{"compound": "Si", "space_group": "Fd-3m", "system": "(310) surface, 18.1 Å slab, with a stepped cut in a cell of 10.18 × 10.18 Å at 115°, on one of the slab's two faces, for the outermost Si atom", "method": "r2SCAN meta-GGA", "q_Bader (lower of 2 distinct values) [e]": 0.24, "net Bader charge, the higher of its 2 different values [e]": 0.31, "d_min(Si-Si), lower of 2 distinct values [angstrom]": 2.283, "nearest-neighbour Si-Si distance, larger of 2 distinct values [angstrom]": 2.312}
{"compound": "SiO2(101) (α-cristobalite, 4.9 single silanols/nm²)", "system": "band of the antisymmetric C-H stretch of CH3 bonded to O (4 modes per cell) at the reacting site after the step O-Hf(OMe)3* → O-HfH(OMe)2* + H2C=O (earlier: Hf(OMe)4 monomer binds at O-H and loses OMe as MeOH), 1.6 nm² per periodic cell", "method": "DFT (PBEsol)", "remark": "such values missed their lab check in r2SCAN+rVV10; another conformer than in r2SCAN+rVV10; the product may have lower forms", "intensity-weighted harmonic frequency ΣI_iω_i/ΣI_i [cm^-1]": 3005}
{"compound": "amorphous indium gallium zinc oxide with an atomic ratio of In:Ga:Zn = 1:3:2", "system": "O atom (bonded to 1 Ga and 3 Zn; 2.76 Å from the defect) at interstitial H (charge -1; as a hydroxyl; nearest metals Zn at 2.4 Å, Ga at 2.4 Å, In at 2.7 Å, Zn at 2.8 Å and Zn at 2.8 Å)", "method": "r2SCAN meta-GGA", "remark": "such values missed their lab check; a learned potential made the glass; metals trap two of the electrons, and in HSE06 such forms are almost never as stable as charge +1", "NQCC C_Q for ¹⁷O [MHz]": -2.05, "asymmetry ηQ of the quadrupole coupling tensor": 0.81}
{"compound": "decomposition of surface-bound BH3 to surface-bound BH2 and H on Mo(321) with 6.3 coadsorbed I atoms per nm²", "system": "slab cell with a surface area of 1.11 nm²", "method": "harmonic transition-state theory on RPBE//rev-vdW-DF2", "log10 of the forward rate constant in s⁻¹ at 200 °C": 9.1, "log10 of the forward rate constant in s⁻¹ at 300 °C": 9.9, "log10 of the forward rate constant in s⁻¹ at 400 °C": 10.4, "log10(k_rev/s⁻¹) at 300 °C, per site at unit coverages": 6.2}
{"compound": "reaction Ni(iPr-amd)2* → Ni(CH3CH(CH3)NC(CH2)NCH(CH3)CH3)(iPr-amd)* + H* on Ni/Si-terminated NiSi(111) precovered with 3.9 Cl per nm²", "system": "1.54 nm² cell, iPr-amd: N,N'-diisopropylacetamidinate", "method": "harmonic transition-state theory on RPBE//rev-vdW-DF2", "remark": "the saddle has no imaginary mode on a rigid slab; the surface itself rearranges; the layer rearranges into a higher form than its reference, and a lower one may exist; the search may have missed a lower arrangement of the layer; may be too fast, as any rise to the separated fragments isn't counted", "log10 γ (reaction probability per gas-phase collision with the surface, no blocking by the layer, 300 °C)": -43.1}
{"compound": "amorphous ternary oxide containing indium and gallium in a mole ratio of 3 to 1", "system": "O atom (bonded to 2 In and 1 Ga at 1.96 to 2.13 Å), melt-quench model no. 8, without defects", "method": "r2SCAN with semicore states", "remark": "such values missed their lab check; a learned potential made the glass", "NQCC C_Q for ¹⁷O [MHz]": 4.86}
{"compound": "monoclinic HfO2", "space_group": "P21/c", "system": "Y on Hf's site next to interstitial Li, charge -1, spin 1/2, about C1 symmetry, nucleus: Hf with 7 O at 2.06 to 2.27 Å and 1 Li at 2.44 Å, with the most spin", "method": "HSE06 hybrid DFT", "remark": "hardly checked against measurements for such a metal; this charge is never the stable one; the orbital term is left out, and may be large; the isotropic part lacks core polarization", "hafnium-177 hyperfine interaction tensor eigenvalue closest to zero [MHz]": -6.80, "principal component of A(¹⁷⁷Hf) with the second-largest magnitude [MHz]": 12.7, "largest-magnitude principal value of the ¹⁷⁷Hf hyperfine tensor [MHz]": -14.8}
{"compound": "Cl at the (10-13)[1-210] symmetric tilt grain boundary in hcp Ru", "system": "substituting for Ru, 2.25 solute atoms per nm²", "method": "r2SCAN + Landauer transport", "remark": "this method missed its lab check on pure metals' clean boundaries; may not be converged", "solute contribution to the specific grain boundary resistance [fΩ m²]": 0.161, "area-specific resistance [fΩ m²]": 0.480, "average probability of electron reflection [%]": 45.7, "Landauer conductance per unit area [×10¹⁵ S/m²]": 0.9536}
{"compound": "reaction CuH* → Cu* + H* on Al/Cu-terminated θ-CuAl2(101)", "method": "RPBE//rev-vdW-DF2", "activation energy from the adsorbed reactant [eV]": 0.08}
{"compound": "monoclinic ZrO2", "system": "substitutional Ni impurity at the Zr site, spin magnetic moments of 2 and 1 μB in charge states 0 and -1, respectively", "method": "DD-r2SCAN + one-dimensional multiphonon theory with HSE06 coupling", "remark": "the same atoms are lower as another defect; the host also self-traps holes; from an extrapolated curve; near or past the s-wave limit, so it only shows fast capture; such values missed their lab check badly, and real capture can be far faster", "direct non-radiative multiphonon capture cross-section for holes at room temperature, defect initially in charge state -1 [cm²]": 3.4e-13}
{"compound": "Ge(100)-(2×1), with one H on each dimer atom, after replacing 0.8 H per nm² by F", "system": "reaction H(surface) + HF(g) → F(surface) + H2(g), 1.28 nm² cell", "method": "rev-vdW-DF2//r2SCAN+rVV10", "remark": "r2SCAN+rVV10 missed its lab check on metals", "integral reaction energy at this coverage, averaged from zero coverage [eV]": -0.38}
{"compound": "clean niobium (110) surface", "system": "ordered monolayer of the carboxylic acid C11H5F17O2 (R-COOH → RCOO* + ½ H2, R = 1H,1H,2H,2H-perfluorodecyl), 3.26 molecules per square nanometre, with 1 in the computational cell", "method": "r2SCAN+rVV10 on rev-vdW-DF2 geometries", "remark": "not checked against measurements", "WF of the uncoated surface [eV]": 4.67}